Calculated properties

Crystal	Space group	Case	Theory	Remark	Result
hexagonal La$_2$O$_3$	-	(H$_{\mathrm{i}}$–V$_{\mathrm{La}}$) defect complex, charge -2, C1 but nearly Cs symmetry, local vibrational mode: the highest of 3, mainly a stretch of O-H	r2SCAN	-	anharmonic fundamental wavenumber without mode coupling 3572 cm^-1; ν$_{anh}$(0→2) 6986 cm^-1; anharmonic v = 0 → 1 transition wavenumber on deuteration (H → D) 2631 cm^-1; frequency ratio r = ω_H/ω$_D$ including anharmonicity 1.358; (ν$_{anh}$ − ν$_{harm}$)/ν$_{harm}$ -4.2 %
reaction Cu(dmap)2* → Cu(dmap)* + dmap* on Al/Cu-terminated η2-CuAl(001) (axes b < c < a)	-	dmap: 1-dimethylamino-2-propoxide	harmonic transition-state theory on rev-vdW-DF2	this method missed its lab check on barriers; the saddle has no imaginary mode on a rigid slab; it probably has a faster way to split	log10 of the forward rate coefficient in s⁻¹ at 200 °C 8.0; log10 of the forward rate coefficient in s⁻¹ at 300 °C 9.1; log10 of the forward rate coefficient in s⁻¹ at 400 °C 9.9; log10 k$_b$ (s⁻¹ per site, unit coverages) at 300 °C 2.4; log10 of the probability of reaction per surface impingement from the gas at 300 °C 0.0
α-cristobalite SiO$_2$(101) with a single-silanol density of 4.9 nm⁻²	-	reaction O-Ta(OEt)4* + H2O → O-Ta(OH)(OEt)3* + EtOH (co-reactant's ligand exchange; following O-H* + Ta(OEt)5 → O-Ta(OEt)4* + EtOH; the grafted Ta is bonded to one O and one OH of the surface), simulation cell of area 1.63 nm²	rev-vdW-DF2//r2SCAN+rVV10	r2SCAN+rVV10 missed its lab check on barriers; the path ends above the lowest product, and the step's own rise may be far lower	overall activation energy (maximum energy increase from any state to any later state, including desorption) 1.44 eV
hexagonal Ti$_2$AlN	P6$_3$/mmc	vacancy-mediated Mn diffusion, replacing aluminum, with an aluminum-site vacancy as its partner	optB86b-vdW on r2SCAN geometries	not checked against measurements	solute–vacancy binding enthalpy at 0 K (positive when the pair is bound) -0.05 eV
amorphous phase of In-Ga-Zn-O with 10:1:1 cation stoichiometry	-	In atom (neighbours O at 2.11, 2.15, 2.18, 2.19, 2.20 and 2.30 Å; nearest metal In at 3.16 Å; 5.14 Å from the defect) at an O vacancy holding one H (charge 0; as H on metal; the missing O was bonded to 2 In and 1 Ga; nearest metals In at 2.1 Å, Ga at 2.2 Å, In at 2.4 Å, Zn at 3.8 Å and In at 3.9 Å)	LAK on r2SCAN geometries	not checked against measurements; a learned potential made the glass; it may ionize in a larger cell; the isotropic part lacks core polarization; this form is never the stable one in HSE06	isotropic hyperfine constant A$_{iso}$ of ¹¹⁵In 44.7 MHz; weakest principal hyperfine coupling to the indium-115 nucleus 43.4 MHz; intermediate-magnitude principal value of the ¹¹⁵In hyperfine tensor 43.8 MHz; ¹¹⁵In A-tensor principal value (largest by absolute value) 46.9 MHz
reaction CCHCHCHCHC* → 2 CHCHC* on Si/Ti-terminated C54-TiSi2(131) (axes a < b < c)	-	-	r2SCAN+rVV10//rev-vdW-DF2	not checked against measurements	reaction energy for separately adsorbed reactants and products -0.32 eV
Hf transport along the coincidence interface of Rh(111) with SiO$_2$(0001) (α-quartz, O-terminated)	-	13:4 lattice match, 13.9° rotation, strains of -1.5% and -1.5% in SiO$_2$	PBEsol	the same calculation in r2SCAN missed its lab check; an idealized interface	excess energy of Hf on a substitutional site over the most favorable Hf configuration there 0.00 eV
hydroxylated α-Al2O3(0001), with 15.3 bridging OH per nm²	-	Cl atom (in Cl5Ga2; bonded to 2 Ga) of the adsorbed product of the step O-H* + Ga2Cl6 → O-Ga2Cl5* + HCl, coverage 0.73 per nm²	r2SCAN+rVV10	the product may have lower forms	minimum Cl–Ga bond length 2.29 Å; longest Cl–Ga bond length 2.46 Å; height above the topmost non-hydrogen atom of the adsorbate-free surface 2.7 Å
amorphous In-Zn oxide (In:Zn = 2:1)	-	O atom (bonded to 4 In at 2.19 to 2.29 Å), defect-free, quenched sample 7	HSE06 on r2SCAN geometries	such values missed their lab check; a learned potential made the glass	¹⁷O quadrupolar coupling constant C_Q -2.12 MHz
Ir(C2H4)2Cp adsorbed on Ir(211) precovered with 7.7 NH per nm²	-	A = 1.82 nm²	RPBE//rev-vdW-DF2	the same calculation in rev-vdW-DF2 missed its lab check on clean surfaces	formation energy (against Ir(C2H4)2Cp(g)) 2.63 eV; E$_{ads}$ − E$_{ads}$(clean surface), positive if weaker 4.98 eV
hexagonal AlN	P6$_3$mc	cleavage along the (0001) plane, wurtzite, stepped cut, in-plane cell a = 6.21 Å, b = 6.21 Å, γ = 60°	r2SCAN	not checked against measurements; may depend on the slab's thickness	relaxed cleavage energy (sum over both faces, most stable structure found in r2SCAN) 6.01 J m-2
bulk SnO$_2$ (P42/mnm) in which Te substitutes for 4.17 mol% of the Sn (dopant density 1.1×10²¹ cm⁻³)	-	neutral dopants in a periodic supercell, undoped r2SCAN lattice parameters, without SOC	r2SCAN	not checked against measurements	ΔE$_{VBM}$ (doped minus undoped, host cores aligned) -0.025 eV; spectral weight retained by the valence band edge 99 %; Te character of the VBM 0.0 %
bare Ru(0001)	-	band of the antisymmetric stretch of H bonded to Ru and Si (mixed with the symmetric stretch of H bonded to Ru and Si; bend of SiH bonded to three Ru; one mode per cell) at the reacting site before the step Cl* + SiH3* → SiH3Cl (earlier: SiH3Cl dissociates at its bond to Cl), 1.0 nm² cell	rev-vdW-DF2	not checked against measurements	infrared intensity I$_⊥$ (per cell, field perpendicular to the surface plane) 1.3 km/mol
a-HfO$_2$ with OH coverage of 6.7 nm⁻²	-	Ta atom (in C8H24N4Ta; bonded to 4 N, and to 2 O of the surface) of the adsorbed product of the step O-H* + Ta(NMe2)5 → O-Ta(NMe2)4* + HNMe2, 0.84 nm⁻² coverage	PBEsol ΔSCF on r2SCAN+rVV10 geometries	not checked against measurements; one small patch, and a learned potential made the glass; the product may have lower forms; less sure for a transition metal in a compound	core-level Ta 4f7/2 binding-energy shift relative to Ta bonded to 5 N in gaseous Ta(NMe2)5 0.35 eV
hexagonal VN	P-6m2	Na diffusing interstitially	PBEsol on r2SCAN geometries	not checked against measurements; a structure wasn't relaxed in its final electronic state	migration barrier E$_m$ (∥ [001]) 0.39 eV; E$_m$ (3D) 1.20 eV; formation energy of the highest transition state for Na migration, referenced to bulk Na 12.32 eV
clean Pd(111)	-	C atom (in C5MoO5; bonded to O, and to 3 Pd of the surface) of reacted Mo(CO)6 (split into C5MoO5 (on Pd) and CO (on Pd)), 0.95 nm⁻² coverage	r2SCAN on r2SCAN+rVV10 geometries	other products may be lower	net Bader charge of the carbon atom in the ground state 0.78 e; Bader atomic charge q(C) in the core-hole final state, hole charge counted 0.03 e; Bader electron gain ΔN of the adsorbate in response to core ionization (overestimates the transferred charge) 1.23
interstitial O near the interface of HfO$_2$/SiO$_2$ on Si(110)	-	0.4 Å into the Si from interface 1, the upper (110) face of Si against SiO2, bonded to 2 Si at charge 0	HSE06	one site in one model	total spin moment in charge state 0 0.00 Bohr magnetons; nearest-neighbor distance of the O atom, to Si, charge state 0 1.609 Å; intrinsic atomic orbital (IAO) partial charge of O in charge state 0 -0.91 e
Si(100)(2×1)-Cl, one Cl atop each dimer atom	-	etch step (*O)2(*SiCl)SiCl + Cl(g) → (*O)(*SiCl)SiCl2 + *O• (Cl• breaking the Si-O back bond, from the Si side; O inserted in two of its back bonds), cell area 1.18 nm²	r2SCAN+rVV10	its electronic state is in doubt; other bonds change too; the saddle covers only a later part of the step; without the halogen atom's spin-orbit coupling	ΔZPE of the transition state relative to the separated reactants -0.01 eV
the reaction Si2H6* → SiH3SiH2* + H* on Mo(321) precovered with 6.3 I per nm²	-	1.11 nm² cell	optB88-vdW//rev-vdW-DF2	the same calculation in rev-vdW-DF2 missed its lab check on clean surfaces' barriers; the layer rearranges into a higher form than its reference, and a lower one may exist; an adsorbate has partly split; an adsorbed state may be short-lived; it may split as it lands; the saddle is mainly another motion than the bond's breaking	intrinsic activation energy of the surface step, from the adsorbed reactant 0.20 eV
ordered Hf$_{0.5}$Zr$_{0.5}$O$_2$	Pc	point defect Rh$_{\mathrm{Hf}}$, net magnetization 1 μB (q = 0), 0 μB (q = -1)	HSE06	the host also self-traps holes; from an extrapolated curve; such barriers missed their lab check, and real ones can be far lower	hole capture barrier E$_b$ (classical, CCD, initial charge state q = -1) 0.35 eV
the gas-phase protolysis MoO2F2 + (CH3)3CNH2 → MoO2((CH3)3CNH)F + HF	-	-	ωB97M-V//ωB97X-D3(BJ)	-	Eckart tunneling coefficient of the highest-lying transition state at 100 °C 1; Eckart tunneling coefficient of the highest-lying transition state at 200 °C 1; Eckart tunneling coefficient of the highest-lying transition state at 300 °C 1; Eckart tunneling coefficient of the highest-lying transition state at 400 °C 1
gaseous NbMe	-	name: methylniobium	G0W0@ωB97X-D3(BJ)//ωB97X-D3(BJ)	not checked against measurements	binding energy of the occupied level numbered 7 from the HOMO, degenerate sets counted once 21.1 eV; binding energy of the occupied level numbered 8 from the HOMO, degenerate sets counted once 37.6 eV; binding energy of the occupied level numbered 9 from the HOMO, degenerate sets counted once 38.7 eV
4H-SiC	P6$_3$mc	(Sc$_{\mathrm{Si}}$–C$_{\mathrm{Si}}$) defect complex, 4H polytype, charge 0, spin 1/2, on the hexagonal site of Si and the quasi-cubic site of Si, about Cs symmetry, nucleus: C with 4 Si at 1.88 to 1.89 Å, 2.93 Å from the atom with the most spin	r2SCAN on HSE06 geometries	in a test radical the isotropic part was over 25% off the all-electron value	A$_{iso}$(¹³C) 15.4 MHz; ¹³C anisotropic hyperfine parameter b (A∥ = a + 2b) 4.31 MHz
reaction Ni(tmeda)* → Ni* + tmeda* on Al-terminated NiAl(100)	-	tmeda: tetramethylethylenediamine	harmonic transition-state theory on optB88-vdW//rev-vdW-DF2	the same calculation in rev-vdW-DF2 missed its lab check on barriers	log10 of the forward rate coefficient in s⁻¹ at 200 °C 5.8; log10 of the forward rate coefficient in s⁻¹ at 300 °C 7.2; log10 of the forward rate coefficient in s⁻¹ at 400 °C 8.1; log10 k$_b$ (s⁻¹ per site, unit coverages) at 300 °C 9.2